shorted Hf0.5Zr0.5O2-based FeCAP (Pca21 phase, (111) orientation) with Pt(111) electrodes, 10 cation planes thick, ordered alloy, fcc Pt strained to fit the film, abrupt single-domain model, polarization counted from cubic fluorite, at the interface that the polarization points toward by r2SCAN+rVV10 (remark: not checked against measurements; an electrode reconstructed) => O(film)–Pt(electrode) contacts per unit interface area 6.6 per nm², d_min(O_film–Pt_electrode) 2.07 Å, average O(film)–Pt(electrode) contact distance 2.19 Å, Hf(film)–Pt(electrode) contacts per unit interface area 13.3 per nm², d_min(Hf_film–Pt_electrode) 2.86 Å, average Hf(film)–Pt(electrode) contact distance 3.28 Å